Calculated properties

Q: What does r²SCAN+rVV10 give for Ba5Sb2O2 [P4/mmm]?
A: The root-mean-square displacement of barium along the c axis at 298 K is 0.136 Å, the rms thermal displacement of Ba atoms normal to the c axis at 298 K is 0.128 Å, the root-mean-square displacement of antimony along the c axis at 298 K is 0.117 Å, the rms thermal displacement of Sb atoms normal to the c axis at 298 K is 0.118 Å, the root-mean-square displacement of oxygen along the c axis at 298 K is 0.105 Å and the rms thermal displacement of O atoms normal to the c axis at 298 K is 0.121 Å.

Task: estimate the r²SCAN+rVV10 result for In3CuSb2Te2 [P-4m2].
Answer: root-mean-square displacement of copper along the c axis at 298 K 0.143 Å, rms thermal displacement of Cu atoms normal to the c axis at 298 K 0.135 Å, root-mean-square displacement of indium along the c axis at 298 K 0.126 Å, rms thermal displacement of In atoms normal to the c axis at 298 K 0.125 Å, root-mean-square displacement of antimony along the c axis at 298 K 0.117 Å and rms thermal displacement of Sb atoms normal to the c axis at 298 K 0.119 Å

Task: estimate the r²SCAN+rVV10 result for Ag2Sr2SbP [P-6m2].
Answer: root-mean-square displacement of strontium along the c axis at 298 K 0.095 Å, rms thermal displacement of Sr atoms normal to the c axis at 298 K 0.108 Å, root-mean-square displacement of silver along the c axis at 298 K 0.146 Å, rms thermal displacement of Ag atoms normal to the c axis at 298 K 0.106 Å, root-mean-square displacement of antimony along the c axis at 298 K 0.136 Å and rms thermal displacement of Sb atoms normal to the c axis at 298 K 0.088 Å

Task: estimate the r²SCAN+rVV10 result for TcCl3 (technetium trichloride) [C2/m].
Answer: r.m.s. amplitude of vibration of technetium parallel to the a axis at 298 K 0.088 Å, rms displacement u_rms of Tc along [010] at T = 298 K 0.070 Å, root-mean-square displacement of technetium along the c axis at 298 K 0.119 Å, r.m.s. amplitude of vibration of chlorine parallel to the a axis at 298 K 0.113 Å, rms displacement u_rms of Cl along [010] at T = 298 K 0.096 Å and root-mean-square displacement of chlorine along the c axis at 298 K 0.135 Å

Q: What does r2SCAN meta-GGA give for MgScO4B [Pnma]?
A: The r.m.s. amplitude of vibration of boron parallel to the a axis at 298 K is 0.069 Å, the rms displacement u_rms of B along [010] at T = 298 K is 0.074 Å, the root-mean-square displacement of boron along the c axis at 298 K is 0.065 Å, the r.m.s. amplitude of vibration of oxygen parallel to the a axis at 298 K is 0.073 Å, the rms displacement u_rms of O along [010] at T = 298 K is 0.087 Å and the root-mean-square displacement of oxygen along the c axis at 298 K is 0.077 Å.

Q: What does r²SCAN+rVV10 give for C2H6ClCuSe [P2_1/c]?
A: The r.m.s. amplitude of vibration of hydrogen parallel to the a axis at 298 K is 0.263 Å, the rms displacement u_rms of H along [010] at T = 298 K is 0.267 Å, the root-mean-square displacement of hydrogen along the c axis at 298 K is 0.252 Å, the r.m.s. amplitude of vibration of selenium parallel to the a axis at 298 K is 0.160 Å, the rms displacement u_rms of Se along [010] at T = 298 K is 0.135 Å and the root-mean-square displacement of selenium along the c axis at 298 K is 0.143 Å.

Q: What does r2SCAN meta-GGA give for MnSrAsF [P4/nmm]?
A: The root-mean-square displacement of fluorine along the c axis at 298 K is 0.105 Å and the rms thermal displacement of F atoms normal to the c axis at 298 K is 0.099 Å.

Task: estimate the r²SCAN+rVV10 result for rhombohedral caesium germanium chloride.
Answer: root-mean-square displacement of cesium along the c axis at 298 K 0.204 Å, rms thermal displacement of Cs atoms normal to the c axis at 298 K 0.198 Å, root-mean-square displacement of germanium along the c axis at 298 K 0.135 Å, rms thermal displacement of Ge atoms normal to the c axis at 298 K 0.137 Å, root-mean-square displacement of chlorine along the c axis at 298 K 0.209 Å and rms thermal displacement of Cl atoms normal to the c axis at 298 K 0.208 Å

Q: What does r²SCAN+rVV10 give for AgAlSe2 (silver aluminum diselenide) [P4_2/m]?
A: The root-mean-square displacement of silver along the c axis at 298 K is 0.294 Å, the rms thermal displacement of Ag atoms normal to the c axis at 298 K is 0.198 Å, the root-mean-square displacement of aluminum along the c axis at 298 K is 0.133 Å, the rms thermal displacement of Al atoms normal to the c axis at 298 K is 0.163 Å, the root-mean-square displacement of selenium along the c axis at 298 K is 0.155 Å and the rms thermal displacement of Se atoms normal to the c axis at 298 K is 0.157 Å.

Q: What does r²SCAN+U give for Mn2V3O8 [C2/m]?
A: The r.m.s. amplitude of vibration of manganese parallel to the a axis at 298 K is 0.077 Å, the rms displacement u_rms of Mn along [010] at T = 298 K is 0.086 Å, the root-mean-square displacement of manganese along the c axis at 298 K is 0.085 Å, the r.m.s. amplitude of vibration of vanadium parallel to the a axis at 298 K is 0.076 Å, the rms displacement u_rms of V along [010] at T = 298 K is 0.076 Å and the root-mean-square displacement of vanadium along the c axis at 298 K is 0.066 Å.

Task: estimate the r2SCAN meta-GGA result for Co3C [Pnma].
Answer: r.m.s. amplitude of vibration of cobalt parallel to the a axis at 298 K 0.064 Å, rms displacement u_rms of Co along [010] at T = 298 K 0.070 Å, root-mean-square displacement of cobalt along the c axis at 298 K 0.070 Å, r.m.s. amplitude of vibration of carbon parallel to the a axis at 298 K 0.065 Å, rms displacement u_rms of C along [010] at T = 298 K 0.107 Å and root-mean-square displacement of carbon along the c axis at 298 K 0.076 Å

Task: estimate the r2SCAN meta-GGA result for calcium ferrite-type strontium scandate.
Answer: r.m.s. amplitude of vibration of strontium parallel to the a axis at 298 K 0.069 Å, rms displacement u_rms of Sr along [010] at T = 298 K 0.065 Å, root-mean-square displacement of strontium along the c axis at 298 K 0.074 Å, r.m.s. amplitude of vibration of scandium parallel to the a axis at 298 K 0.065 Å, rms displacement u_rms of Sc along [010] at T = 298 K 0.061 Å and root-mean-square displacement of scandium along the c axis at 298 K 0.062 Å

Task: estimate the r2SCAN meta-GGA result for HfNF [P2_1/c].
Answer: r.m.s. amplitude of vibration of hafnium parallel to the a axis at 298 K 0.059 Å, rms displacement u_rms of Hf along [010] at T = 298 K 0.058 Å, root-mean-square displacement of hafnium along the c axis at 298 K 0.061 Å, r.m.s. amplitude of vibration of nitrogen parallel to the a axis at 298 K 0.080 Å, rms displacement u_rms of N along [010] at T = 298 K 0.062 Å and root-mean-square displacement of nitrogen along the c axis at 298 K 0.065 Å

Task: estimate the r2SCAN meta-GGA result for RbBiS4C4N4 [P2_12_12].
Answer: r.m.s. amplitude of vibration of rubidium parallel to the a axis at 298 K 0.188 Å, rms displacement u_rms of Rb along [010] at T = 298 K 0.199 Å, root-mean-square displacement of rubidium along the c axis at 298 K 0.207 Å, r.m.s. amplitude of vibration of bismuth parallel to the a axis at 298 K 0.139 Å, rms displacement u_rms of Bi along [010] at T = 298 K 0.125 Å and root-mean-square displacement of bismuth along the c axis at 298 K 0.148 Å

Q: What does r²SCAN+rVV10 give for the silver scandium telluride AgScTe2 [P-42_1m]?
A: The root-mean-square displacement of silver along the c axis at 298 K is 0.148 Å, the rms thermal displacement of Ag atoms normal to the c axis at 298 K is 0.149 Å, the root-mean-square displacement of scandium along the c axis at 298 K is 0.107 Å, the rms thermal displacement of Sc atoms normal to the c axis at 298 K is 0.112 Å, the root-mean-square displacement of tellurium along the c axis at 298 K is 0.104 Å and the rms thermal displacement of Te atoms normal to the c axis at 298 K is 0.107 Å.

Task: estimate the r2SCAN meta-GGA result for Nd2WO6 (neodymium oxytungstate) [P2_12_12_1].
Answer: r.m.s. amplitude of vibration of neodymium parallel to the a axis at 298 K 0.072 Å, rms displacement u_rms of Nd along [010] at T = 298 K 0.071 Å, root-mean-square displacement of neodymium along the c axis at 298 K 0.070 Å, r.m.s. amplitude of vibration of tungsten parallel to the a axis at 298 K 0.062 Å, rms displacement u_rms of W along [010] at T = 298 K 0.064 Å and root-mean-square displacement of tungsten along the c axis at 298 K 0.063 Å

Q: What does r2SCAN meta-GGA give for Tb2Cu(SO4)2(TeO3)2 [P-1]?
A: The r.m.s. amplitude of vibration of tellurium parallel to the a axis at 298 K is 0.072 Å, the rms displacement u_rms of Te along [010] at T = 298 K is 0.082 Å, the root-mean-square displacement of tellurium along the c axis at 298 K is 0.079 Å, the r.m.s. amplitude of vibration of sulfur parallel to the a axis at 298 K is 0.085 Å, the rms displacement u_rms of S along [010] at T = 298 K is 0.078 Å and the root-mean-square displacement of sulfur along the c axis at 298 K is 0.080 Å.

Task: estimate the r²SCAN+U result for double perovskite PtCoLa2O6.
Answer: r.m.s. amplitude of vibration of lanthanum parallel to the a axis at 298 K 0.077 Å, rms displacement u_rms of La along [010] at T = 298 K 0.077 Å, root-mean-square displacement of lanthanum along the c axis at 298 K 0.074 Å, r.m.s. amplitude of vibration of cobalt parallel to the a axis at 298 K 0.071 Å, rms displacement u_rms of Co along [010] at T = 298 K 0.072 Å and root-mean-square displacement of cobalt along the c axis at 298 K 0.068 Å

Task: estimate the r2SCAN meta-GGA result for the barium magnesium copper phosphide Ba2Mg2CuP3 [P6_3/mmc].
Answer: root-mean-square displacement of barium along the c axis at 298 K 0.095 Å, rms thermal displacement of Ba atoms normal to the c axis at 298 K 0.093 Å, root-mean-square displacement of magnesium along the c axis at 298 K 0.090 Å, rms thermal displacement of Mg atoms normal to the c axis at 298 K 0.094 Å, root-mean-square displacement of copper along the c axis at 298 K 0.095 Å and rms thermal displacement of Cu atoms normal to the c axis at 298 K 0.116 Å

Q: What does r²SCAN+U give for MnGeTeO6 [P-31c]?
A: The root-mean-square displacement of manganese along the c axis at 298 K is 0.077 Å, the rms thermal displacement of Mn atoms normal to the c axis at 298 K is 0.083 Å, the root-mean-square displacement of germanium along the c axis at 298 K is 0.072 Å, the rms thermal displacement of Ge atoms normal to the c axis at 298 K is 0.056 Å, the root-mean-square displacement of tellurium along the c axis at 298 K is 0.066 Å and the rms thermal displacement of Te atoms normal to the c axis at 298 K is 0.052 Å.

Task: estimate the r2SCAN meta-GGA result for SnCa2O2S2 [C2/m].
Answer: r.m.s. amplitude of vibration of calcium parallel to the a axis at 298 K 0.122 Å, rms displacement u_rms of Ca along [010] at T = 298 K 0.093 Å, root-mean-square displacement of calcium along the c axis at 298 K 0.109 Å, r.m.s. amplitude of vibration of tin parallel to the a axis at 298 K 0.080 Å, rms displacement u_rms of Sn along [010] at T = 298 K 0.086 Å and root-mean-square displacement of tin along the c axis at 298 K 0.101 Å

Q: What does r2SCAN meta-GGA give for PrZnSbO [P4/nmm]?
A: The root-mean-square displacement of oxygen along the c axis at 298 K is 0.100 Å and the rms thermal displacement of O atoms normal to the c axis at 298 K is 0.083 Å.

Q: What does r²SCAN+U give for Ga2CrMoO6 [C2/c]?
A: The r.m.s. amplitude of vibration of molybdenum parallel to the a axis at 298 K is 0.060 Å, the rms displacement u_rms of Mo along [010] at T = 298 K is 0.057 Å, the root-mean-square displacement of molybdenum along the c axis at 298 K is 0.056 Å, the r.m.s. amplitude of vibration of oxygen parallel to the a axis at 298 K is 0.079 Å, the rms displacement u_rms of O along [010] at T = 298 K is 0.074 Å and the root-mean-square displacement of oxygen along the c axis at 298 K is 0.071 Å.

Q: What does r2SCAN meta-GGA give for BaRu2O6 [P-31m]?
A: The root-mean-square displacement of barium along the c axis at 298 K is 0.081 Å, the rms thermal displacement of Ba atoms normal to the c axis at 298 K is 0.108 Å, the root-mean-square displacement of ruthenium along the c axis at 298 K is 0.086 Å, the rms thermal displacement of Ru atoms normal to the c axis at 298 K is 0.069 Å, the root-mean-square displacement of oxygen along the c axis at 298 K is 0.108 Å and the rms thermal displacement of O atoms normal to the c axis at 298 K is 0.095 Å.

Q: What does r2SCAN meta-GGA give for high-pressure orthorhombic iron tetraphosphide?
A: The r.m.s. amplitude of vibration of iron parallel to the a axis at 298 K is 0.051 Å, the rms displacement u_rms of Fe along [010] at T = 298 K is 0.049 Å, the root-mean-square displacement of iron along the c axis at 298 K is 0.052 Å, the r.m.s. amplitude of vibration of phosphorus parallel to the a axis at 298 K is 0.057 Å, the rms displacement u_rms of P along [010] at T = 298 K is 0.061 Å and the root-mean-square displacement of phosphorus along the c axis at 298 K is 0.061 Å.

Task: estimate the r²SCAN+U result for the gallium chromium oxide Ga4Cr2O9 [P-3c1].
Answer: root-mean-square displacement of gallium along the c axis at 298 K 0.061 Å, rms thermal displacement of Ga atoms normal to the c axis at 298 K 0.057 Å, root-mean-square displacement of chromium along the c axis at 298 K 0.055 Å, rms thermal displacement of Cr atoms normal to the c axis at 298 K 0.051 Å, root-mean-square displacement of oxygen along the c axis at 298 K 0.067 Å and rms thermal displacement of O atoms normal to the c axis at 298 K 0.062 Å

Q: What does r²SCAN+U give for the bismuth iron oxide Bi2Fe4O9 [Pbam]?
A: The r.m.s. amplitude of vibration of oxygen parallel to the a axis at 298 K is 0.102 Å, the rms displacement u_rms of O along [010] at T = 298 K is 0.096 Å and the root-mean-square displacement of oxygen along the c axis at 298 K is 0.105 Å.

Q: What does r2SCAN meta-GGA give for RbCdN3O6 [R3]?
A: The root-mean-square displacement of oxygen along the c axis at 298 K is 0.161 Å and the rms thermal displacement of O atoms normal to the c axis at 298 K is 0.159 Å.

Task: estimate the r²SCAN+rVV10 result for Hg2GeSiAs4 [I-4].
Answer: root-mean-square displacement of mercury along the c axis at 298 K 0.167 Å, rms thermal displacement of Hg atoms normal to the c axis at 298 K 0.163 Å, root-mean-square displacement of germanium along the c axis at 298 K 0.098 Å, rms thermal displacement of Ge atoms normal to the c axis at 298 K 0.100 Å, root-mean-square displacement of silicon along the c axis at 298 K 0.097 Å and rms thermal displacement of Si atoms normal to the c axis at 298 K 0.097 Å

Q: What does r2SCAN meta-GGA give for the copper molybdenum oxide Cu3Mo2O9 [P-1]?
A: The r.m.s. amplitude of vibration of copper parallel to the a axis at 298 K is 0.099 Å, the rms displacement u_rms of Cu along [010] at T = 298 K is 0.124 Å, the root-mean-square displacement of copper along the c axis at 298 K is 0.097 Å, the r.m.s. amplitude of vibration of molybdenum parallel to the a axis at 298 K is 0.088 Å, the rms displacement u_rms of Mo along [010] at T = 298 K is 0.107 Å and the root-mean-square displacement of molybdenum along the c axis at 298 K is 0.085 Å.

Q: What does r2SCAN meta-GGA give for Ga2Ag2SeS3 [C2]?
A: The r.m.s. amplitude of vibration of selenium parallel to the a axis at 298 K is 0.142 Å, the rms displacement u_rms of Se along [010] at T = 298 K is 0.108 Å, the root-mean-square displacement of selenium along the c axis at 298 K is 0.116 Å, the r.m.s. amplitude of vibration of sulfur parallel to the a axis at 298 K is 0.116 Å, the rms displacement u_rms of S along [010] at T = 298 K is 0.112 Å and the root-mean-square displacement of sulfur along the c axis at 298 K is 0.112 Å.

Task: estimate the r2SCAN meta-GGA result for strontium vanadate chlorapatite (Sr5V3O12Cl).
Answer: root-mean-square displacement of strontium along the c axis at 298 K 0.083 Å, rms thermal displacement of Sr atoms normal to the c axis at 298 K 0.104 Å, root-mean-square displacement of vanadium along the c axis at 298 K 0.080 Å, rms thermal displacement of V atoms normal to the c axis at 298 K 0.082 Å, root-mean-square displacement of oxygen along the c axis at 298 K 0.111 Å and rms thermal displacement of O atoms normal to the c axis at 298 K 0.124 Å